Computed values

| crystal | space group | case | functional | density of states within about 0.2 eV of the Fermi energy [states/eV per atom] | E_strained − E_unstrained [meV atom⁻¹] | ⟨σ_∥⟩ (tension positive) [GPa] |
|---|---|---|---|---|---|---|
| HfTiN2 | Pmmn | +1.5% biaxial strain in the (001) plane | PBEsol | 0.372 | 7.898 | 8.098 |
| Co1 Ni1 Si3 Ti1 | R3m | +2% biaxial strain parallel to (0001), zero out-of-plane strain | PBE | 0.469 | 10.97 | 6.388 |